PBEsol run on Ca-Ni-Al compound Ca2Ni2Al in Immm finished: average DOS within approximately ±0.2 eV of the Fermi level = 0.554 states/eV per atom
mBEEF run on Mo-Ru-Ga compound Mo3Ru3Ga2 in R3m, +3% biaxial strain in the (0001) plane, other dimensions held finished: average DOS within approximately ±0.2 eV of the Fermi level = 0.288 states/eV per atom